CH₃ on a clean silicon (100) surface, p(2×2) reconstruction with asymmetric (buckled) dimers (adsorbed as the whole molecule, 0.85 per square nanometre) was studied in r2SCAN+rVV10 (remark: this method missed its lab check), where its adsorption energy (negative if bound) equals -3.11 eV.
Within r2SCAN+rVV10//rev-vdW-DF2, Al(CH3)3 adsorbed on Ru(0001) (remark: the same calculation in rev-vdW-DF2 missed its lab check; some starts fell apart, so it may be short-lived) is found to have an adsorption energy (negative if bound) of -2.34 eV and a formation energy (against Al(s), CH4(g) and H2(g)) of -0.16 eV.
Within rev-vdW-DF2//r2SCAN+rVV10, EtSH adsorbed on GaN(0001), with NH2 on three in four of the top Ga atoms and NH3 on the rest (adsorbed as the whole molecule, 0.95 per square nanometre) (remark: not checked against measurements; the slab has an unscreened polarization field) is found to have an adsorption energy (negative if bound) of -0.34 eV.
Within r2SCAN+rVV10, MoO₂Cl₂ on clean monoclinic WO₃(001) (adsorbed as the whole molecule, 0.92 per square nanometre) (remark: not checked against measurements) is found to have an adsorption energy (negative if bound) of -1.24 eV.
Within ωB97M-V//r2SCAN+rVV10, AlMe3 adsorbed on 4H-SiC(0001), with one OH on each top Si atom (coverage 1.02 per nm², intact) (remark: not checked against measurements; an idealized termination; counts from the monomer, though the vapour can be largely dimers) is found to have an adsorption energy (negative if bound) of -0.82 eV.
MeOH adsorbed on amorphous HfO2 with 6.7 F per nm² (adsorbed as the whole molecule, 0.84 per square nanometre) was studied in RPBE-D3//r2SCAN+rVV10 (remark: not checked against measurements; one small patch, and a learned potential made the glass; the surface is metastable, as it has a lower form; a bond of the surface opens), where its adsorption energy (negative if bound) equals -1.21 eV.
atomic Cl adsorbed on α-cristobalite SiO2(101) with 4.9 Cl per nm² (coverage 0.61 per nm²) was studied in r2SCAN+rVV10 (remark: not checked against measurements), where its adsorption energy (negative if bound) equals -0.39 eV and its adsorption energy (against half a free Cl2 molecule) equals 0.92 eV.
Within optB88-vdW//rev-vdW-DF2, C₂H₂ adsorbed on the Al/Ni termination of NiAl(110) (remark: the same calculation in rev-vdW-DF2 missed its lab check) is found to have an adsorption energy (negative if bound) of -2.06 eV and a formation energy (against CH4(g) and H2(g)) of 2.37 eV.
Within r2SCAN+rVV10, PH₃ on a β-Si₃N₄(0001) substrate with OH and NH areal densities of 6.0 and 6.0 nm⁻², respectively (adsorbed as the whole molecule, 0.67 per square nanometre) (remark: not checked against measurements; the surface is metastable, as it has a lower form) is found to have an adsorption energy (negative if bound) of -0.33 eV.
Within ωB97M-V//r2SCAN+rVV10, TaCl₅ on hydroxylated α-Al₂O₃(0001) with 15.3 bridging OH per nm² (adsorbed as the whole molecule, 0.73 per square nanometre) (remark: not checked against measurements; a bond of the surface opens) is found to have an adsorption energy (negative if bound) of -1.45 eV.
Within HSE06-D3//r2SCAN+rVV10, aniline adsorbed on hydroxylated anatase TiO2(001), with 4.7 terminal OH per nm² (coverage 0.78 per nm², intact) (remark: not checked against measurements; the real surface's reconstruction is left out) is found to have an adsorption energy (negative if bound) of -1.19 eV.
Within rev-vdW-DF2, atomic Cl adsorbed on Rh(211) precovered with 5.6 CO per nm² (1.07 nm² cell) (remark: this method missed its lab check on clean surfaces) is found to have an adsorption energy (negative if bound) of -3.44 eV and a change in adsorption energy from the clean surface (positive if weaker) of 0.44 eV.
Within rev-vdW-DF2, Si₂H₆ on Si-terminated CoSi₂(111) with 1.8 preadsorbed PF₃ per nm² (surface cell area 1.12 nm²) (remark: this method missed its lab check on clean surfaces) is found to have an adsorption energy (negative if bound) of -0.42 eV and a change in adsorption energy from the clean surface (positive if weaker) of -0.08 eV.
Hf(OMe)4 adsorbed on bare Mo(110) (adsorbed as the whole molecule, 0.89 per square nanometre) was studied in r2SCAN+rVV10 (remark: this method missed its lab check; counts from the monomer, though the vapour can be largely dimers), where its adsorption energy (negative if bound) equals -3.31 eV.
Within r2SCAN+rVV10//rev-vdW-DF2, the acetylacetonato complex Ir(acac)(CO)₂ adsorbed on the (211) face of iridium (acac: acetylacetonate) (remark: the same calculation in rev-vdW-DF2 missed its lab check) is found to have an adsorption energy (negative if bound) of -5.10 eV and a formation energy (against Ir(s), CH4(g), H2O(g) and H2(g)) of 5.91 eV.
NH₂ on clean monoclinic ZrO₂(1̄11) (adsorbed as the whole molecule, 0.75 per square nanometre) was studied in HSE06-D3//r2SCAN+rVV10 (remark: not checked against measurements), where its adsorption energy (negative if bound) equals -1.17 eV.
Within vdW-DF2, PhEt adsorbed on bare Cu(111) (adsorbed as the whole molecule, 0.67 per square nanometre) (remark: the same calculation in r2SCAN+rVV10 missed its lab check) is found to have an adsorption energy (negative if bound) of -0.55 eV.
clean amorphous InGaZnO₄ with adsorbed SiHCl₃ (adsorbed as the whole molecule, 0.86 per square nanometre) was studied in RPBE-D3//r2SCAN+rVV10 (remark: not checked against measurements; partly dissociated, with a bond stretched by over 18%; one small patch, and a learned potential made the glass; at best metastable, as a reacted form is lower in r2SCAN+rVV10), where its adsorption energy (negative if bound) equals -0.84 eV.
adsorbed CH₃NH₂ on Al-terminated RuAl(100) was studied in RPBE//rev-vdW-DF2 (remark: the same calculation in rev-vdW-DF2 missed its lab check; the program warned about an electronic state), where its adsorption energy (negative if bound) equals -0.62 eV and its formation energy (against CH4(g), NH3(g) and H2(g)) equals 0.54 eV.
aniline adsorbed on Si0.5Ge0.5(100), with OH on each dimer's Si and H on its Ge, on alternate sides of the row (coverage 0.82 per nm², intact) was studied in RPBE-D3//r2SCAN+rVV10 (remark: not checked against measurements; one random arrangement of the alloy), where its adsorption energy (negative if bound) equals -0.75 eV.
Within vdW-DF2, HN(CH3)2 on clean Ni(111) (adsorbed as the whole molecule, 1.20 per square nanometre) (remark: the same calculation in r2SCAN+rVV10 missed its lab check) is found to have an adsorption energy (negative if bound) of -0.90 eV.
Within r2SCAN+rVV10, SiMe4 adsorbed on bare Co(0001) (coverage 1.19 per nm², intact) (remark: this method missed its lab check) is found to have an adsorption energy (negative if bound) of -0.48 eV.
TiCl4 adsorbed on diamond(111), with one H on each top C atom (coverage 1.14 per nm², intact) was studied in rev-vdW-DF2//r2SCAN+rVV10 (remark: not checked against measurements; the gap nearly closes, so it's sensitive to the cell and method), where its adsorption energy (negative if bound) equals -0.37 eV.
CH₄ adsorbate on hydroxylated hexagonal wurtzite ZnO(101̄0) with surface densities of 3.0 nm⁻² terminal OH, 3.0 nm⁻² bridging OH and 3.0 nm⁻² H₂O (adsorbed as the whole molecule, 0.75 per square nanometre) was studied in RPBE-D3//r2SCAN+rVV10 (remark: not checked against measurements), where its adsorption energy (negative if bound) equals -0.23 eV.
adsorbed AlFI₂ on Al-terminated Al₃Ta(110) was studied in r2SCAN+rVV10//rev-vdW-DF2 (remark: the same calculation in rev-vdW-DF2 missed its lab check), where its adsorption energy (negative if bound) equals -2.84 eV and its formation energy (against Al(s), HF(g), HI(g) and H2(g)) equals -5.99 eV.
SiMe3(NHSiMe3) adsorbed on bare θ-TaN(0001), ending in Ta (adsorbed as the whole molecule, 1.12 per square nanometre) was studied in vdW-DF2 (remark: the same calculation in r2SCAN+rVV10 missed its lab check; the surface is metastable, as it has a lower form; at best metastable, as a reacted form is lower in r2SCAN+rVV10), where its adsorption energy (negative if bound) equals -0.55 eV.
Within r2SCAN+rVV10, MoCl5 adsorbed on W(110), with half a layer of O in threefold hollows (2×1) (coverage 0.88 per nm², intact) (remark: not checked against measurements; at best metastable, as a reacted form is lower in r2SCAN+rVV10) is found to have an adsorption energy (negative if bound) of -2.44 eV.
Within rev-vdW-DF2, WO₂Cl₂ surface species on an WSi₂(112) slab (tetragonal, Si-terminated) (remark: this method missed its lab check) is found to have an adsorption energy (negative if bound) of -2.94 eV and a formation energy (against W(s), HCl(g), H2O(g) and H2(g)) of -3.72 eV.
Within r2SCAN+rVV10//rev-vdW-DF2, SiCl3N(C(CH3)(NCH3))(CH3) adsorbed on Ni-terminated δ-Ni2Si(100) (axes b < a < c) (remark: the same calculation in rev-vdW-DF2 missed its lab check; a lower, chelated state may have been missed; some starts fell apart, so it may be short-lived) is found to have an adsorption energy (negative if bound) of -1.73 eV and a formation energy (against CH4(g), NH3(g), SiH4(g), HCl(g) and H2(g)) of 0.21 eV.
Al(N(CH3)2)2(iPr-amd) adsorbed on Al-terminated θ-CuAl2(001) (iPr-amd: N,N'-diisopropylacetamidinate) was studied in RPBE//rev-vdW-DF2 (remark: the same calculation in rev-vdW-DF2 missed its lab check), where its adsorption energy (negative if bound) equals -0.11 eV and its formation energy (against Al(s), CH4(g), NH3(g) and H2(g)) equals 11.62 eV.
Within RPBE-D3//r2SCAN+rVV10, HF adsorbed on hydroxylated hexagonal La₂O₃(0001) with 10.0 OH per nm² (adsorbed as the whole molecule, 0.83 per square nanometre) (remark: not checked against measurements; one of several forms of this termination; the surface is metastable, as it has a lower form; at best metastable, as a reacted form is lower in r2SCAN+rVV10) is found to have an adsorption energy (negative if bound) of -0.99 eV.
Within rev-vdW-DF2, H₂ on TiN(111) with θ(O) = 1 ML in the next N lattice positions and θ(H) = 1/3 ML on top of the O (adsorbed as the whole molecule, 1.08 per square nanometre) (remark: not checked against measurements; an idealized termination) is found to have an adsorption energy (negative if bound) of -0.08 eV.